Computed values

We ran LDA on ordered TiGa0.5Al0.5 (space group Pmm2, orthorhombic) (+3% strain along the [100] axis, no transverse cell relaxation) and found that its density of states within about 0.4 eV of the Fermi level is 0.804 states/eV per atom, its energy relative to the unstrained cell is 8.303 meV/atom and its uniaxial stress, positive in tension is 6.261 GPa.